Calculated properties

- (2×1)-reconstructed Si₀.₅Ge₀.₅(100) with each dimer atom capped by one H, reaction Mo(CO)6 → Mo(CO)5* + CO, 1.22 nm² cell: HSE06-D3(BJ)//r2SCAN+rVV10 (remark: r2SCAN+rVV10 missed its lab check on barriers; one random arrangement of the alloy) transition-state energy relative to the adsorbed state 1.34 eV, TS energy relative to separated reactants 0.77 eV
- GaN in the flat-layer P6_3/mmc-type hexagonal structure (planarity imposed), with Mg on 33.3% and Nb on 16.7% of cation sites, stress-free, one quasi-random Ga24Mg16Nb8N48 cell: r2SCAN+rVV10 (remark: not checked against measurements) a-axis lattice parameter 3.465 Å, c-axis lattice parameter 4.443 Å
- GaP, point defect Gaᵢ, charge +1, atom: Ga with 4 Ga at 2.57 Å and 6 P at 2.75 to 2.76 Å, part of the defect: HSE06 ΔSCF on r2SCAN geometries (remark: such values missed their lab check, which had only other elements) Ga 2p BE shift vs. pristine crystal 0.16 eV
- O-site F dopant in amorphous InGaZnO (In/Ga/Zn = 2/1/3), at an O site originally bonded to Ga at 1.89 Å, In at 2.09 Å, In at 2.19 Å, Fermi level at the conduction band minimum, against ½F2 and ½O2: DD-PBE0 (remark: a learned potential made the glass; not checked against measurements; one site in one model; may include the glass's own relaxation) energy of formation for charge state -1 0.64 eV
- the aqueous cleavage of the Zr-N bond of ZrF3-NHZr(OH)3 (a cluster model of the oxidised surface of a nitride of Zr) by HF2⁻, 3 further explicit waters, etchant at 1 mol/L, a path on which the metal first binds the new group: r2SCAN-D4/SMD//B3LYP-D4 (remark: this method missed its lab check; another path, with a much lower barrier, may be taken instead; the metal has fewer neighbors than in many solids, so may react far more easily than its film; the metal may hold too few waters; ωB97M-V's barriers on metals are below measured ones; forms with a further bridge, which can be much lower, were left out) Gibbs free energy barrier at 25 °C (largest rise from the reactants or any preceding minimum) 76.6 kJ/mol, base-10 logarithm of the per-bond Eyring rate in s⁻¹ at 25 °C and an etchant concentration of 1 mol L⁻¹ -0.6
- an adlayer of CHC on N-terminated ε-TaN(10-11), 1.12 nm² cell: RPBE//rev-vdW-DF2 (remark: not checked against measurements; the surface itself rearranges; at best metastable in rev-vdW-DF2; lies above a mixture of thinner and denser layers in rev-vdW-DF2) ΔEf per adsorbate at 8.0 nm^-2 vs. CH₄(g) and H₂(g), mean 3.96 eV
- SiC adsorbed on Ni-terminated δ-Ni2Si(100) (axes b < a < c): rev-vdW-DF2 (remark: this method missed its lab check; the surface itself rearranges) formation energy relative to CH₄(g), SiH₄(g) and H₂(g) 1.84 eV
- interstitial hydrogen in amorphous gallium zinc oxide (Ga:Zn = 2:1), Fermi level at the conduction band minimum, against ½H2: r2SCAN meta-GGA (remark: a learned potential made the glass; the activation energy is too high, to judge by measurements) standard deviation over samples of the lowest formation energy plus long-range migration barrier, charge +1 0.15 eV
- antipolar Pbca-ZrO₂ with 18.8% of the host cations replaced by ytterbium and 4.69% of the oxygen sites left vacant to compensate, stress-free, one quasi-random Zr26Yb6O61 cell: DFT (PBEsol) (remark: not checked against measurements; a more distorted form of the stress-free antipolar phase is lower) shortest edge length of the pseudo-cubic unit cell 5.111 Å, intermediate pseudocubic lattice constant 5.116 Å, longest pseudocubic lattice constant 5.218 Å
- amorphous InGaZnO4 (cooled at 3 K/ps), In atom (bonded to 6 O; to 5 O without the defect; 3.75 Å from the defect) at an O vacancy (charge +2; the missing O was bonded to 1 In, 1 Ga and 1 Zn; nearest metals Ga at 2.2 Å, In at 2.3 Å, Zn at 2.3 Å, Zn at 2.7 Å and Zn at 3.2 Å): r2SCAN meta-GGA (remark: not checked against measurements; a learned potential made the glass; without the cell's charged background, about 0.2 eV higher per unit of positive charge; with the core hole its sign may differ) initial-state In 1s core-level binding energy shift relative to the In average in the defect-free film 0.08 eV, initial-state indium 1s core-electron binding energy minus that of the same atom without the defect 0.10 eV
- amorphous phase of In-Ga-Zn-O with 10:1:1 cation stoichiometry, O atom (of those within 4 Å) whose 1s level changes most at an O vacancy (charge 0): LAK ΔSCF on r2SCAN geometries (remark: not checked against measurements; a learned potential made the glass; most sites may ionize in a larger cell; some sites include a lasting rearrangement of the glass) avg. ΔBE(O 1s) (14 sites, vs. mean O BE of the defect-free film) 0.05 eV, lowest O 1s core-level shift among 14 sites, relative to the mean O 1s binding energy of the defect-free film -0.61 eV, ΔBE(O 1s) relative to the O mean in the defect-free film (max of 14 sites) 0.52 eV, 1-sigma scatter of the oxygen 1s core-electron binding energy shift (ΔCEBE) across 14 sites 0.41 eV, O 1s core-level binding energy shift relative to the O average in the defect-free film, averaged over the 3 sites bonded to 2 In and 1 Ga 0.35 eV, ΔEB(O 1s) relative to the O average in the defect-free film (mean of the 5 sites coordinated to 4 In) 0.00 eV
- substitutional O on the N site at the 180° domain wall lying in the (101̄0) plane of wurtzite AlN, the zigzag inversion boundary IDB*, charge +1, one defect per 185 Å² of wall, wall moving held flat: HSE06 on r2SCAN+rVV10 geometries (remark: not checked against measurements) barrier to domain-wall motion in the defect-free reference, same wall area 5.947 eV
- substitutional silicon at the Zr site in the 180° polarization domain wall lying on (100) in Pca2_1 ZrO₂, with the tetragonal pattern reversed and the polar layers in register, charge 0, defect at (0, 0, 0) of the non-polar parent's cell, one defect per 51 Å² of wall: r2SCAN on r2SCAN+rVV10 geometries (remark: not checked against measurements; the defect partly reverses its neighbours; the two domains differ here, though by symmetry they shouldn't; the wall slides freely from some places) binding energy of the defect to the domain wall, positive for attraction -0.093 eV
- amorphous phase of In-Ga-Zn-O with 1:1:2 cation stoichiometry, O atom (bonded to 1 In, 1 Ga and 2 Zn; 2.67 Å from the defect) at interstitial H (charge -1; as H on metal; nearest metals Zn at 1.7 Å, In at 1.9 Å, Zn at 3.2 Å, Ga at 3.3 Å and Ga at 3.3 Å): r2SCAN meta-GGA (remark: such values missed their lab check; a learned potential made the glass; usually not the lowest form at this charge) ¹⁷O quadrupole coupling C_Q (eQV_zz/h) -2.54 MHz, asymmetry ηQ of the quadrupole coupling tensor 0.75
- α-quartz SiO2 [P3221], As on Si's site next to Sn on Si's site, charge +1: r2SCAN meta-GGA (remark: such values missed their lab check) initial-state O 1s core-level binding energy shift relative to the pristine crystal for an atom 0.8 Å from the defect center 2.35 eV, initial-state O 1s core-level binding energy shift relative to the pristine crystal for an atom 2.3 Å from the defect center 2.43 eV, initial-state O 1s core-level binding energy shift relative to the pristine crystal for an atom 2.4 Å from the defect center 1.02 eV, oxygen 1s initial-state core-level shift (CLS) in binding energy with respect to the pristine crystal, for the one atom with the lower value among 2 inequivalent types 2.8 Å from the center of the defect 1.00 eV, O 1s BE shift vs. defect-free bulk in the initial-state approximation (single atom 2.8 Å from the defect centre, higher-valued of 2 environments at this distance) 2.42 eV, initial-state O 1s core-level binding energy shift relative to the pristine crystal for an atom 3.0 Å from the defect center 2.36 eV
- dissociation of BClBr₂ into BClBr and Br in the gas phase: B2GP-PLYP-D3(BJ)//ωB97X-D3(BJ) (remark: not checked against measurements) BDE(0 K) 4.20 eV
- SiCl₂N(C(CH₃)(NCH(CH₃)₂))(CH(CH₃)₂)* → SiClN(C(CH₃)(NCH(CH₃)₂))(CH(CH₃)₂)* + Cl* on the Ni/Si-terminated NiSi(111) surface: RPBE//rev-vdW-DF2 (remark: not checked against measurements; the surface itself rearranges) ΔE of reaction with adsorbates at infinite separation -0.63 eV
- adlayer of acac on Ru(101̄5), 1.35 nm² cell, acac: acetylacetonate: rev-vdW-DF2 (remark: not checked against measurements; a forced packing, past saturation) E_f/adsorbate (mean) at 5.2 per nm², gas references CH₄, H₂O and H₂ 4.68 eV
- wurtzite AlN co-doped with Ca (16.7% of cation sites) and Hf (16.7% of cation sites), (0001) film at +1% biaxial strain, one quasi-random Al32Ca8Hf8N48 cell: r2SCAN meta-GGA (remark: the same calculation in r2SCAN+rVV10 missed its lab check) thickness-extensional coupling factor squared, k_t² 12.3 %
- gas-phase reaction Al2(C2H5)6 → 2 Al(C2H5)3: CCSD(T)//PBE0-D3(BJ) (remark: not checked against measurements) enthalpy of dissociation at 298 K 91.8 kJ/mol
- alpha-Ga₂O₃, point defect Bi(Ga): DD-RSH-CAM nearest-neighbour Bi–O distance, charge state +2 2.01 Å, distance of the Bi atom from the lattice site, charge +2 0.02 Å, nearest-neighbour Bi–O distance, charge state 0 2.18 Å, distance of the Bi atom from the lattice site, charge 0 0.26 Å
- mono-H-terminated Si(111), one H per top-layer Si, etch step (*Si)3SiCl + Cl2(g) → (*Si)2SiCl2 + *SiCl (Cl2 breaking the Si-Si back bond), 1.15 nm² cell: transition-state theory on rev-vdW-DF2//r2SCAN+rVV10 (remark: r2SCAN+rVV10 missed its lab check on barriers; a lower path may exist) log10 r (r in s⁻¹ per free site) from the gas phase at 1 Torr, 25 °C -9.2, log10 r (r in s⁻¹ per free site) from the gas phase at 1 Torr, 250 °C -4.2, log10 r (r in s⁻¹ per free site) from the gas phase at 1 Torr, 600 °C -1.4, log10 of the first-order rate constant in s⁻¹ for reaction of the adsorbed reactant at 25 °C -3.0, log10 of the first-order rate constant in s⁻¹ for reaction of the adsorbed reactant at 250 °C 3.5, log10 of the first-order rate constant in s⁻¹ for reaction of the adsorbed reactant at 600 °C 6.9
- oxygen vacancy (V_O) in amorphous indium gallium zinc oxide with In:Ga:Zn = 2:1:1, 171-atom sample no. 8, Fermi level at the conduction band minimum, against ½O2: HSE06 hybrid DFT (remark: a learned potential made the glass; not checked against measurements) formation energy of the energetically most favourable site, charge +2 1.67 eV, formation energy of the energetically most favourable site, charge 0 2.34 eV
- δ-ZnCl₂(100) surface, reaction Zn(NMe3)* + 2 Cl* → Zn vacancy + ZnCl2(NMe3)(g) at a top Zn atom (originally bonded to 4 Cl), 1.82 nm² cell: ωB97M-V//r2SCAN+rVV10 (remark: not checked against measurements) desorption energy (E_des) of the etch product 2.38 eV